crystal & symmetry & functional & elastic shear modulus [GPa] & Young modulus [GPa] & Poisson ratio & theoretical density [g/cc] & bulk modulus (K) [GPa] & universal anisotropy index A^U \\
\hline
Cu$_{2}$MnS$_{3}$ & Fdd2 & DFT (r2SCAN) & 18.7 & 52.0 & 0.39 & 4.23 & 76.8 & 1.0 \\
NaSr$_{2}$AlP$_{3}$ & C2/m & DFT (r2SCAN) & 32.9 & 80.8 & 0.23 & 3.14 & 49.3 & 0.09 \\